We ran HSE06 ΔSCF on r2SCAN+rVV10 geometries on a surface Si atom (bonded to 3 N, and to Cl of the adsorbate; 0.3 Å above the adsorbate-free surface's top heavy atom) beside intact adsorbed SiMe3Cl on bare β-Si3N4(10-10) (coverage 0.76 per nm²) (remark: its lab check passed, but had no case like this; at best metastable, as a reacted form is lower) and found that its Si 2p3/2 core-level binding energy (CLBE, from the surface's pre-adsorption vacuum level, aligned to one measured peak) is 108.33 eV and its Si 2p3/2 CLS relative to the substrate component is 0.90 eV.
When a V_O complex with 2 N replacing 2 neighboring O, near the a-La2O3/a-SiO2 interface (1.8 Å into the amorphous La2O3 from interface 1) is calculated with HSE06 (remark: one site in one model; the glass itself may hold the carrier; a lower electronic state wasn't relaxed; the defect moves or rebonds away from this site; includes a wider rearrangement of the stack; this method missed its lab check), the defect level (0/-2) above EV of a-La2O3 is 4.48 eV.
We ran r2SCAN on a germanium-for-carbon substitution in ZrC (zirconium monocarbide) [Fm-3m] (remark: not checked against measurements) and found that its solution energy of Ge relative to bulk Ge and diamond is 2.81 eV.
When a gallium–sulfur defect pair (Ga(As)–S(As)) in cubic gallium(III) arsenide (charge 0, spin 1/2, about C1 symmetry, nucleus: As with 4 Ga at 2.45 to 2.49 Å, 3.94 Å from the atom with the most spin) is calculated with PBEsol on HSE06 geometries (remark: sensitive to the k-mesh; the isotropic part lacks core polarization; in a test radical the isotropic part was over 25% off the all-electron value), the isotropic part of the ⁷⁵As hyperfine interaction is 47.3 MHz and the ⁷⁵As anisotropic hyperfine constant b (A∥ = a + 2b) is 21.1 MHz.
When the ligand transfer O* + WOF4 → O-WOF3* + F*, which hands F to a top Zn atom (originally bonded to 3 O) on wurtzite-type ZnO(10-10), clean surface (1.34 nm² cell) is calculated with transition-state theory on r2SCAN+rVV10 (remark: not checked against measurements; a higher saddle may lie on the way), the log10 of the first-order rate constant in s⁻¹ for reaction of the adsorbed reactant at 150 °C is 5.3, the log10 of the first-order rate constant in s⁻¹ for reaction of the adsorbed reactant at 250 °C is 6.7 and the log10 of the first-order rate constant in s⁻¹ for reaction of the adsorbed reactant at 350 °C is 7.7.
We ran LAK ΔSCF on r2SCAN geometries on In-Ga-O in the amorphous phase (In:Ga at. ratio 3:1) (defect-free) (remark: such values missed their lab check; a learned potential made the glass) and found that its relative chemical shift of the mean O 1s binding energy with respect to Ga 2p, vs. crystalline β-Ga2O3, averaged over 8 quenched samples is -0.40 eV, its lowest of 8 quenched samples, change in the mean EB(O 1s) − EB(Ga 2p) relative to crystalline β-Ga2O3 is -0.47 eV, its maximum over 8 quenched samples of the change in the average O 1s minus Ga 2p binding-energy separation relative to crystalline β-Ga2O3 is -0.30 eV, its 1σ of Δ⟨EB(O 1s) − EB(Ga 2p)⟩ over 8 quenched samples is 0.06 eV, its change in the average core-level binding-energy difference O 1s minus In 3d from crystalline In2O3, average of 8 quenched samples is -0.02 eV and its Δ⟨BE(O 1s) − BE(In 3d)⟩ vs crystalline In2O3, min over 8 quenched samples is -0.09 eV.
We ran rev-vdW-DF2 on SiH4* scission to SiH3* + H* on Si-terminated PtSi (011) (axis convention b < a < c) precovered by 15.8 Si nm⁻² (1.58 nm² cell) (remark: this method missed its lab check on clean surfaces' barriers; the search may have missed a lower arrangement of the layer) and found that its forward barrier Ea,fwd, referenced to the adsorbed reactant is 0.56 eV, its TS energy vs. gas-phase reactant is 0.30 eV and its ΔEa,app (covered − clean), with gas-phase reference states is 0.12 eV.
When a knocked-on antimony atom in AlSb (aluminum antimonide) [F-43m] (bonded to 4 Al, 144-atom cell at 0 K, kicked about 3° off [-1-1-1], 3° from pointing at a bonded neighbour, on a line that passes 0.1 Å from the Al atom 2.7 Å ahead, one trajectory after a recoil of 10.9 eV) is calculated with r2SCAN (remark: not checked against measurements), the stored energy E_stored of the displacement damage after structural relaxation is 4.63 eV.
We ran rev-vdW-DF2 on r2SCAN+rVV10 geometries on the reaction Ta-N + H2 → Ta-H + H-N of one molecule with one Ta-N bond in Ta3N5 (amorphous) (at one 2.01 Å bond picked as typical, with the attacked Ta bonded to 6 N, and the leaving N to 4 Ta at angles of 87°, 94° and 152° to the bond) (remark: not checked against measurements; a learned potential made the glass; the search is unsure in glasses with a metal) and found that its energy of the pre-reaction complex relative to the gas-phase molecule and the bare glass is 0.37 eV.
We ran r2SCAN on a Zn atom (bonded to 4 O; 2.69 Å from the defect) at an O vacancy holding one H (charge +1; as H on metal; the missing O was bonded to 1 Ga and 3 Zn; nearest metals Zn at 2.0 Å, Zn at 2.2 Å, Ga at 2.3 Å, Zn at 2.7 Å and Zn at 3.3 Å) in non-crystalline In–Ga–Zn oxide with [In]:[Ga]:[Zn] = 2:1:2 (remark: such values missed their lab check; a learned potential made the glass) and found that its ⁶⁷Zn quadrupolar coupling constant C_Q is -29.3 MHz and its quadrupolar asymmetry parameter ηQ is 0.69.
When Cr impurity at the bcc-Mo Σ19(116)[1-10] STGB (one solute atom per 0.61 nm²) is calculated with PBEsol (remark: only its sign in r2SCAN was checked against measurements), the Rice-Wang change in cleavage work per impurity atom (negative when embrittling), impurity at its minimum-energy site on either cleaved surface is 0.77 eV.
When an interstitial fluorine atom in Aurivillius-phase SBT [Cmc2_1] (in the growth that favours it most, with chemical potentials relative to the elements of -3.27 eV for F) is calculated with r2SCAN with HSE06 band edges (remark: a lower state may be missing; not checked against measurements), the charge-state 0 formation energy (EF at the VB maximum) is 2.52 eV, the charge-state -1 formation energy (EF at the VB maximum) is 3.79 eV and the defect formation energy E^f for a mid-gap Fermi level is 1.91 eV.